Within r2SCAN-D4//ωB97X-D3(BJ), the gas-phase dissociative electron attachment e⁻ + SiMe2(NHtBu) → SiMe2⁻ + NHtBu (remark: not checked against measurements) is found to have a thermochemical threshold at 0 K of 2.62 eV.

the gas-phase dissociative ionization e⁻ + GeMeBr2 → GeBr2⁺ + CH3 + 2 e⁻ was studied in B2GP-PLYP-D3(BJ)//ωB97X-D3(BJ) (remark: not checked against measurements), where its thermochemical threshold at 0 K equals 10.87 eV.

Within r2SCAN-D4//ωB97X-D3(BJ), the gas-phase ion-pair formation e⁻ + MnMe → Mn⁺ + CH3⁻ + e⁻ (remark: not checked against measurements; a ground state's spin is unsure) is found to have a thermochemical threshold at 0 K of 8.75 eV.

Within PBE0-D3(BJ)//ωB97X-D3(BJ), the gas-phase dissociative electron attachment e⁻ + AlMe2(NSi2H6) → AlMe(NSi2H6) + CH3⁻ (remark: not checked against measurements) is found to have a thermochemical threshold at 0 K of 3.50 eV.

the gas-phase dissociative ionization e⁻ + ZrF4(SMe2) → ZrF4⁺ + Me2S + 2 e⁻ was studied in PBE0-D3(BJ)//ωB97X-D3(BJ) (remark: not checked against measurements), where its thermochemical threshold at 0 K equals 14.36 eV.

the Mo(OH) + Cl⁺ + 2e⁻ channel in the electron ionization of gas-phase MoCl(OH) was studied in ωB97M-V//ωB97X-D3(BJ) (remark: not checked against measurements), where its thermochemical threshold at 0 K equals 17.25 eV.

Within ωB97M-V//ωB97X-D3(BJ), dissociative ionization of gas-phase CClBrI$_{2}$ by electron impact to give CClBrI⁺ + I + 2e⁻ is found to have a thermochemical threshold at 0 K of 9.30 eV.

the gas-phase ion-pair dissociation e⁻ + ZrF$_{4}$(AsH$_{3}$) → ZrF$_{3}$(AsH$_{3}$)⁺ + F⁻ + e⁻ was studied in B2GP-PLYP-D3(BJ)//ωB97X-D3(BJ) (remark: not checked against measurements), where its thermochemical threshold at 0 K equals 9.57 eV.

Within r2SCAN-D4//ωB97X-D3(BJ), the gas-phase dissociative ionization e⁻ + Fe(OH)(Me-amd) → Fe(OH) + Me-amd⁺ (rearranged) + 2 e⁻ (Me-amd: N,N'-dimethylacetamidinato) (remark: not checked against measurements; a ground state's spin is unsure) is found to have a thermochemical threshold at 0 K of 12.20 eV.

the CI + I⁺ + 2e⁻ channel in the electron ionization of gas-phase CI$_{2}$ was studied in B2GP-PLYP-D3(BJ)//ωB97X-D3(BJ) (remark: this method's mean absolute error is over its lab check's limit), where its thermochemical threshold at 0 K equals 12.35 eV.

the gas-phase dissociative electron attachment e⁻ + InMe(O2CH) → InMe + O2CH⁻ was studied in ωB97M-V//ωB97X-D3(BJ) (remark: not checked against measurements), where its thermochemical threshold at 0 K equals -0.46 eV.

the gas-phase ion-pair formation e⁻ + Ge(dmamp) → Ge⁻ + dmamp⁺ (rearranged) + e⁻ (dmamp: 1-dimethylamino-2-methyl-2-propoxo) was studied in ωB97M-V//ωB97X-D3(BJ) (remark: not checked against measurements), where its thermochemical threshold at 0 K equals 7.72 eV.

the gas-phase dissociative ionization e⁻ + Ru(acac)(CO)2 → Ru(acac)(CO) + CO⁺ + 2 e⁻ (acac: acetylacetonato) was studied in ωB97M-V//ωB97X-D3(BJ) (remark: not checked against measurements), where its thermochemical threshold at 0 K equals 16.33 eV.

Within ωB97M-V//ωB97X-D3(BJ), gas-phase IrI(CO)⁺ production via e⁻ + IrI(CO)$_{2}$ → IrI(CO)⁺ + CO + 2e⁻ (remark: not checked against measurements) is found to have a thermochemical threshold at 0 K of 10.96 eV.

Within r2SCAN-D4//ωB97X-D3(BJ), the gas-phase dissociative ionization e⁻ + InH2Me → InHMe⁺ + H + 2 e⁻ (remark: not checked against measurements) is found to have a thermochemical threshold at 0 K of 9.22 eV.

Within B2GP-PLYP-D3(BJ)//ωB97X-D3(BJ), electron ionization of gaseous Mo(SiH$_{3}$)F$_{5}$ with neutral loss of MoF$_{5}$ to leave SiH$_{3}$⁺ and 2 free electrons (remark: not checked against measurements) is found to have a thermochemical threshold at 0 K of 9.03 eV.

the gas-phase ion-pair dissociation e⁻ + AgCl(C$_{2}$H$_{4}$) → Ag(C$_{2}$H$_{4}$)⁺ + Cl⁻ + e⁻ was studied in B2GP-PLYP-D3(BJ)//ωB97X-D3(BJ) (remark: not checked against measurements), where its thermochemical threshold at 0 K equals 6.70 eV.

Within ωB97M-V//ωB97X-D3(BJ), dissociative ionization of gas-phase SbOBr by electron impact to give SbBr⁺ + O + 2e⁻ (remark: not checked against measurements) is found to have a thermochemical threshold at 0 K of 12.49 eV.

Within r2SCAN-D4//ωB97X-D3(BJ), the gas-phase dissociative electron attachment e⁻ + InCl2(OEt) → InCl(OEt)⁻ + Cl (remark: not checked against measurements) is found to have a thermochemical threshold at 0 K of 0.78 eV.

the gas-phase ion-pair formation e⁻ + Sn(O2CH)2 → Sn(O2CH)⁺ + O2CH⁻ + e⁻ was studied in PBE0-D3(BJ)//ωB97X-D3(BJ) (remark: not checked against measurements), where its thermochemical threshold at 0 K equals 7.67 eV.

Within B2GP-PLYP-D3(BJ)//ωB97X-D3(BJ), dissociative electron attachment to gas-phase PtF$_{2}$ yielding PtF⁻ + F (remark: not checked against measurements) is found to have a thermochemical threshold at 0 K of 2.07 eV.

Within B2GP-PLYP-D3(BJ)//ωB97X-D3(BJ), the gas-phase dissociative ionization e⁻ + AlCl(NMe2) → Al(NMe2)⁺ + Cl + 2 e⁻ (remark: not checked against measurements) is found to have a thermochemical threshold at 0 K of 11.12 eV.

the gas-phase dissociative electron attachment e⁻ + Si(vinyl)F3 → Si(vinyl)F2⁻ + F was studied in CCSD(T)//ωB97X-D3(BJ) (remark: not checked against measurements), where its thermochemical threshold at 0 K equals 5.29 eV.

the gas-phase dissociative electron attachment e⁻ + GaMe2(PH3) → GaMe2⁻ + PH3 was studied in CCSD(T)//ωB97X-D3(BJ) (remark: not checked against measurements), where its thermochemical threshold at 0 K equals -0.77 eV.

Within r2SCAN-D4//ωB97X-D3(BJ), the gas-phase ion-pair formation e⁻ + CaF2 → CaF⁺ + F⁻ + e⁻ (remark: not checked against measurements) is found to have a thermochemical threshold at 0 K of 8.43 eV.

Within B2GP-PLYP-D3(BJ)//ωB97X-D3(BJ), the dipolar dissociation (DD) of an isolated Si(CF$_{3}$)$_{3}$ molecule by electron impact to give CF$_{3}$⁻ and isomerized Si(CF$_{3}$)$_{2}$⁺ (remark: not checked against measurements) is found to have a thermochemical threshold at 0 K of 8.37 eV.

the gas-phase dissociative ionization e⁻ + Mo(NtBu)H → Mo(NtBu)⁺ + H + 2 e⁻ was studied in r2SCAN-D4//ωB97X-D3(BJ) (remark: not checked against measurements), where its thermochemical threshold at 0 K equals 8.89 eV.

Within ωB97M-V//ωB97X-D3(BJ), dissociative electron ionisation of an isolated TaF molecule into Ta⁺, neutral F and 2 outgoing electrons (remark: not checked against measurements; an atom's spin-orbit lowering may be too small) is found to have a thermochemical threshold at 0 K of 13.62 eV.

the gas-phase dissociative electron attachment e⁻ + ZnH(SH) → ZnH + SH⁻ was studied in PBE0-D3(BJ)//ωB97X-D3(BJ) (remark: not checked against measurements), where its thermochemical threshold at 0 K equals 1.41 eV.

Within PBE0-D3(BJ)//ωB97X-D3(BJ), OH⁻ formation from gaseous Re(OH)$_{2}$ by electron-induced ion-pair dissociation, leaving Re(OH)⁺ (remark: not checked against measurements; includes a large, rough spin-orbit shift; a ground state's spin is unsure) is found to have a thermochemical threshold at 0 K of 10.52 eV.

the gas-phase dissociative ionization e⁻ + AlF3(SMe2) → AlF2(SMe2)⁺ + F + 2 e⁻ was studied in ωB97M-V//ωB97X-D3(BJ) (remark: not checked against measurements), where its thermochemical threshold at 0 K equals 13.08 eV.

Within PBE0-D3(BJ)//ωB97X-D3(BJ), dissociative electron attachment to gas-phase CF$_{2}$ yielding CF⁻ + F (remark: not checked against measurements) is found to have a thermochemical threshold at 0 K of 4.66 eV.